Computed values

Experimentally, NiS (P63/mmc) has an ordered moment of 1.5 μB (B8, for Ni, 0 K).
Task: estimate the AM05 result for alpha-NiS [P63/mmc].
Answer: Ni spin magnetic moment m_s 0.00 Bohr magnetons